Calculated properties

ωB97M-V/SMD//B3LYP-D4 with 12 explicit outer waters predicts that ligand substitution in aqueous medium ([Ti(OH)$_4$(H$_2$O)$_2$] + C$_4$H$_6$O$_6$ ⇄ [Ti(C$_4$H$_4$O$_6$)(OH)$_2$(H$_2$O)$_2$] + 2 H$_2$O) (ligand, in any protonation state: L-tartrate) (remark: not checked against measurements, and ωB97M-V/SMD's mean absolute error on binding constants is 1.8 log units) has a log10(K$_{eq}$) at T = 25 °C of 11.0 and a standard reaction Gibbs energy at 25 °C of -62.9 kJ/mol.
ωB97M-V/SMD//B3LYP-D4 with no outer waters predicts that the aqueous equilibrium [NbO(OH)3(H2O)2] + HF ⇌ [NbOF(OH)2(H2O)2] + H2O (remark: not checked against measurements, and ωB97M-V/SMD's mean absolute error on binding constants is 8.1 log units) has a log10(K$_{eq}$) at T = 25 °C of 9.9 and a standard reaction Gibbs energy at 25 °C of -56.3 kJ/mol.
LC-ωPBE-D3(BJ)/SMD//B3LYP-D4 with no outer waters gives the aqueous-phase ligand exchange between [Sb(OH)$_3$] and C$_4$H$_6$O$_6$ yielding [Sb(C$_4$H$_4$O$_6$)(OH)(H$_2$O)] + H$_2$O (ligand, in any protonation state: L-tartrate) (remark: not checked against measurements, and ωB97M-V/SMD's mean absolute error on binding constants is 8.1 log units) a log10(K$_{eq}$) at T = 25 °C of 2.8.
LC-ωPBE-D3(BJ)/SMD//B3LYP-D4 with no outer waters gives the aqueous-phase ligand exchange between [TiO(HPO$_4$)(H$_2$O)$_4$] and H$_3$PO$_4$ yielding [TiO(H$_2$PO$_4$)$_2$(H$_2$O)$_3$] + H$_2$O (ligand, in any protonation state: phosphate) (remark: not checked against measurements, and ωB97M-V/SMD's mean absolute error on binding constants is 8.1 log units) a log10(K$_{eq}$) at T = 25 °C of 10.0.